First-principles data

the reactant complex of the gas-phase insertion WOF4 + SiHCl → WO(SiHClF)F3 (singlet) was studied in ωB97X-D3(BJ), where its interatomic distance R(W-F) for the bond cleaved during the reaction equals 2.24 angstrom, its Mayer bond order (MBO) of the W–F bond cleaved during the reaction equals 0.26, its tungsten–silicon distance for the bond that the reaction forms equals 3.35 angstrom, its W–Si Mayer BO (bond made in the reaction) equals 0.00, its silicon–fluorine distance for the bond that the reaction forms equals 1.75 angstrom and its Si–F Mayer BO (bond made in the reaction) equals 0.71. Within ωB97X-D3(BJ), the product complex for the gas-phase ligand-exchange reaction WO(C2H5)F3 + Zn(C2H5)2 → WO(C2H5)2F2 + Zn(C2H5)F (multiplicity: singlet) is found to have an interatomic distance R(W-F) for the bond cleaved during the reaction of 2.14 angstrom, a Mayer bond order (MBO) of the W–F bond cleaved during the reaction of 0.37, an interatomic distance R(Zn-C) for the bond cleaved during the reaction of 3.11 angstrom, a Mayer bond order (MBO) of the Zn–C bond cleaved during the reaction of 0.00, a tungsten–carbon distance for the bond that the reaction forms of 2.14 angstrom and a W–C Mayer BO (bond made in the reaction) of 1.05. the product complex for the gas-phase ligand-exchange reaction WOF4 + TiCl4 → WOClF3 + TiCl3F (multiplicity: singlet) was studied in ωB97X-D3(BJ), where its interatomic distance R(W-F) for the bond cleaved during the reaction equals 2.31 angstrom, its Mayer bond order (MBO) of the W–F bond cleaved during the reaction equals 0.18, its interatomic distance R(Ti-Cl) for the bond cleaved during the reaction equals 3.87 angstrom, its Mayer bond order (MBO) of the Ti–Cl bond cleaved during the reaction equals 0.00, its tungsten–chlorine distance for the bond that the reaction forms equals 2.27 angstrom and its W–Cl Mayer BO (bond made in the reaction) equals 1.16. an intermediate in the gas-phase exchange of ligands between WO(CH3)3F and Al(CH3)3 to give WO(CH3)4 and Al(CH3)2F (singlet, with both the reactant and the product bonds) was studied in ωB97X-V, where its interatomic distance R(W-F) for the bond cleaved during the reaction equals 2.21 angstrom, its Mayer bond order (MBO) of the W–F bond cleaved during the reaction equals 0.32, its interatomic distance R(Al-C) for the bond cleaved during the reaction equals 2.12 angstrom, its Mayer bond order (MBO) of the Al–C bond cleaved during the reaction equals 0.59, its tungsten–carbon distance for the bond that the reaction forms equals 2.47 angstrom and its W–C Mayer BO (bond made in the reaction) equals 0.56. Within ωB97X-D3(BJ), the gas-phase reaction WF6 + Si(NH2)(OSiH3)3 → W(NH2)F5 + SiF(OSiH3)3 (second reactant: a molecular model of an amino group on oxide; surface modeled: silicon oxynitride) is found to have a bond length r(W–F) (reactant 1, reacting bond) of 1.84 angstrom, a W-F Mayer BO (reacting bond, reactant 1) of 1.09, a Hirshfeld atomic charge on tungsten in reactant 1 of 0.99 e, a R_Si–N (reacting bond in reactant 2) of 1.70 angstrom, a Mayer bond order in reactant 2 of the Si–N bond involved in the reaction of 1.31 and a Hirshfeld charge of the reacting Si atom in the second reactant of 0.58 e. the vapor-phase conversion of WOF4 and In(CH3)3 into WO(CH3)F3 and In(CH3)2F by exchange of ligands was studied in ωB97X-D3(BJ), where its bond length r(W–F) (reactant 1, reacting bond) equals 1.85 angstrom, its W-F Mayer BO (reacting bond, reactant 1) equals 1.02, its Hirshfeld atomic charge on tungsten in reactant 1 equals 1.01 e, its R_In–C (reacting bond in reactant 2) equals 2.15 angstrom, its Mayer bond order in reactant 2 of the In–C bond involved in the reaction equals 1.03 and its Hirshfeld charge of the indium atom in the second reactant equals 0.60 e.